the In_2 cluster on a 1T-SnS₂ monolayer (most stable flat-lying geometry) was studied in r²SCAN+rVV10, where its minimum In–In distance within the cluster equals 3.84 angstrom, its distance to the nearest surface S atom equals 2.83 angstrom, its cluster charge by Bader (QTAIM) partitioning equals 1.33 e, its cluster-projected net spin moment, Hirshfeld scheme equals 0.0 μB and its cluster/support interaction energy with the isolated cluster kept at its adsorbed geometry (positive for attraction) equals 3.54 eV.
adsorbed In cluster of size n = 6 on Rh(111) (lowest-energy non-flat-lying structure) was studied in PBEsol, where its minimum In–In distance within the cluster equals 3.06 angstrom, its distance to the nearest surface Rh atom equals 2.59 angstrom, its cluster charge by Bader (QTAIM) partitioning equals 1.76 e, its cluster-projected net spin moment, Hirshfeld scheme equals 0.0 μB and its cluster/support interaction energy with the isolated cluster kept at its adsorbed geometry (positive for attraction) equals 12.82 eV.